Relaxed structures from a DFT study of Co substituting for Al at the Σ3 (112)[1-10] symmetric tilt grain boundary in L12 Al3Sc

They can include metastable forms and reference structures, such as a clean host or a free molecule. Learned potentials proposed many of the starting structures, and made any amorphous part.

A bicrystal and its third vector (Al179CoSc60, net moment 1 μB), relaxed in r2SCAN:
240
Lattice="11.5587 7.0782 0.01 -11.5587 7.0782 0.01 0 0.0361 25.5581" pbc="T T T"
Sc 0 2.246 0.121
Sc 0 9.324 0.121
Al -7.165 4.613 0.347
Al -4.394 4.613 0.347
Al 4.394 4.61 0.355
Al 7.165 4.61 0.355
Al -1.483 4.698 0.407
Al 1.48 4.697 0.416
Al -1.481 11.775 0.426
Al 1.483 11.776 0.417
Sc -2.956 2.21 0.846
Sc 2.956 2.21 0.858
Al -5.78 9.196 0.881
Al 5.779 9.196 0.862
Sc -2.956 9.288 0.868
Sc 2.956 9.288 0.856
Al -10.169 7.022 1.819
Al -1.389 7.022 1.819
Al 1.387 7.02 1.823
Al 10.172 7.02 1.823
Al -7.183 6.944 1.855
Al -4.376 6.944 1.855
Al 4.376 6.942 1.86
Al 7.182 6.942 1.86
Al -2.898 4.571 2.737
Al 2.901 4.567 2.743
Al 2.901 11.648 2.746
Sc -5.779 4.562 2.767
Sc 0.001 4.611 2.775
Sc 5.78 4.562 2.773
Al -2.898 11.646 2.754
Sc 0.001 11.69 2.775
Al -1.421 2.216 3.395
Al 1.429 2.221 3.412
Al -1.429 9.298 3.422
Al 1.422 9.296 3.405
Al -7.222 9.28 3.482
Al -4.335 9.281 3.484
Al 4.336 9.277 3.466
Al 7.224 9.279 3.467
Sc -8.671 6.967 4.349
Al -5.779 6.963 4.348
Al 0.001 6.976 4.35
Sc 2.886 6.962 4.348
Sc 8.675 6.963 4.35
Sc -2.885 6.968 4.351
Al 5.78 6.956 4.353
Al 0.002 14.054 4.351
Al -7.222 4.613 5.22
Al -4.332 4.613 5.218
Al -1.443 4.621 5.209
Al 1.449 4.617 5.217
Al 4.333 4.602 5.226
Al 7.23 4.602 5.225
Al -1.445 11.696 5.229
Al 1.446 11.698 5.219
Al -2.882 2.249 5.966
Al 2.893 2.25 5.999
Sc 0.001 2.253 5.967
Sc -5.778 9.313 6.015
Al -2.891 9.327 6.01
Sc 0.001 9.332 5.967
Al 2.885 9.328 5.978
Sc 5.781 9.309 5.987
Al -10.127 6.955 6.848
Al -1.429 6.956 6.849
Al 4.33 6.941 6.857
Al 7.231 6.941 6.857
Al -7.233 6.967 6.86
Al -4.323 6.966 6.859
Al 1.448 6.957 6.86
Al 10.114 6.958 6.86
Al -5.777 4.587 7.736
Sc -2.892 4.605 7.748
Al 0.003 4.611 7.737
Al 5.781 4.588 7.731
Al 0.001 11.688 7.738
Sc 2.9 4.594 7.771
Sc -2.895 11.673 7.782
Sc 2.896 11.682 7.758
Al -1.442 2.235 8.447
Al 4.335 9.285 8.447
Al 7.226 9.285 8.448
Al 1.433 2.234 8.451
Al -1.429 9.311 8.462
Al 1.446 9.314 8.458
Al -7.153 9.332 8.581
Al -4.403 9.332 8.582
Sc 5.78 6.918 9.336
Al -8.666 6.953 9.346
Sc -5.779 6.957 9.325
Al -2.89 6.955 9.346
Al 2.913 6.94 9.373
Al 8.648 6.94 9.373
Sc 0.014 6.979 9.391
Sc -0.011 14.057 9.391
Al -1.494 4.702 10.357
Al 1.519 4.704 10.382
Al -1.515 11.782 10.392
Al 1.497 11.778 10.365
Al 4.438 4.503 10.518
Al 7.125 4.505 10.523
Al -7.199 4.692 10.5
Al -4.356 4.694 10.5
Sc -2.899 2.277 10.809
Sc 2.834 2.261 10.815
Sc -2.831 9.341 10.825
Sc 2.902 9.354 10.82
Al -0.018 2.36 10.918
Co -5.782 9.165 10.897
Al 5.78 9.317 10.868
Al 0.021 9.437 10.917
Al -7.196 7.106 11.843
Al -4.361 7.107 11.842
Al -10.003 7.049 11.877
Al -1.553 7.048 11.877
Al 4.355 6.954 11.884
Al 7.204 6.953 11.883
Al 1.565 7.055 11.898
Al 9.995 7.054 11.897
Sc 0.001 4.868 12.917
Sc 0.003 11.947 12.917
Al -7.095 9.657 12.992
Al -4.463 9.655 12.991
Al 4.401 9.601 13.116
Al 7.159 9.6 13.116
Al -1.495 2.421 13.173
Al 1.482 2.416 13.179
Al -1.477 9.493 13.188
Al 1.499 9.5 13.185
Sc -2.962 4.935 13.611
Sc 2.952 4.903 13.642
Al -5.779 5.051 13.6
Sc -2.953 11.981 13.648
Sc 2.963 12.012 13.622
Al 5.78 5.039 13.657
Al -10.172 7.19 14.61
Al -1.385 7.19 14.608
Al 1.391 7.188 14.603
Al 10.169 7.188 14.602
Al -7.188 7.31 14.622
Al -4.368 7.309 14.62
Al 4.375 7.276 14.635
Al 7.186 7.276 14.635
Sc 0.001 2.527 15.538
Al -2.904 2.577 15.499
Al 2.912 2.564 15.486
Al -2.913 9.642 15.493
Sc 0 9.605 15.538
Sc -5.779 9.677 15.52
Al 2.904 9.655 15.51
Sc 5.78 9.67 15.536
Al -1.425 4.922 16.165
Al 1.425 4.916 16.181
Al 4.333 4.941 16.242
Al 7.226 4.941 16.241
Al -7.22 4.955 16.219
Al -4.339 4.957 16.217
Al -1.424 11.994 16.19
Al 1.427 12.001 16.176
Al 0.001 0.16 17.115
Al -0.001 7.238 17.116
Sc -8.671 7.262 17.122
Al -5.779 7.27 17.115
Sc -2.888 7.263 17.12
Sc 2.884 7.258 17.122
Al 5.779 7.261 17.119
Sc 8.674 7.259 17.121
Al -1.446 2.526 17.972
Al 1.451 2.526 17.979
Al -7.223 9.618 17.988
Al -4.338 9.617 17.99
Al -1.452 9.605 17.987
Al 1.445 9.602 17.983
Al 4.333 9.616 17.989
Al 7.223 9.615 17.99
Sc -5.78 4.912 18.749
Al -2.884 4.897 18.736
Sc 0.001 4.887 18.739
Sc 0 11.965 18.739
Al 2.883 11.975 18.745
Al 2.883 4.894 18.751
Sc 5.779 4.91 18.765
Al -2.883 11.972 18.76
Al -10.117 7.259 19.636
Al -7.23 7.275 19.625
Al -4.329 7.276 19.625
Al -1.443 7.26 19.635
Al 1.44 7.258 19.629
Al 4.329 7.273 19.62
Al 7.229 7.274 19.62
Al 10.117 7.259 19.628
Sc -2.893 2.54 20.512
Al 0.001 2.529 20.504
Sc 2.893 2.54 20.522
Al -5.78 9.633 20.515
Sc -2.895 9.618 20.531
Al -0.002 9.606 20.503
Sc 2.891 9.618 20.522
Al 5.778 9.636 20.511
Al -7.229 4.929 21.219
Al -4.329 4.93 21.217
Al -1.435 4.904 21.224
Al 1.431 4.902 21.236
Al 4.331 4.928 21.232
Al 7.229 4.928 21.23
Al -1.433 11.98 21.246
Al 1.433 11.983 21.234
Al -8.656 7.271 22.15
Sc -5.779 7.278 22.103
Al -2.903 7.271 22.149
Al 2.903 7.27 22.142
Sc 5.779 7.277 22.095
Al 8.656 7.27 22.14
Sc 0 0.166 22.161
Sc 0 7.244 22.161
Al -1.496 2.452 23.118
Al 1.495 2.451 23.128
Al -1.496 9.529 23.138
Al 1.494 9.53 23.128
Al -7.2 9.563 23.249
Al -4.361 9.565 23.246
Al 4.358 9.563 23.241
Al 7.198 9.565 23.239
Al -5.78 4.903 23.637
Sc -2.883 4.871 23.596
Sc 2.883 4.87 23.607
Al 5.779 4.903 23.647
Sc -2.883 11.948 23.617
Sc 2.883 11.949 23.606
Al -0.001 4.8 23.702
Al 0.001 11.878 23.702
Al -9.998 7.193 24.678
Al -7.209 7.24 24.679
Al -4.349 7.24 24.679
Al -1.56 7.193 24.678
Al 1.56 7.193 24.666
Al 4.349 7.237 24.667
Al 7.21 7.237 24.667
Al 9.999 7.193 24.666
